DFT results

At the PBEsol level, rock-salt scandium antimonide (No. 225) (+1% biaxial strain in the (110) plane) shows a phonon-limited resistivity at 300 K of 15.9 μΩ cm.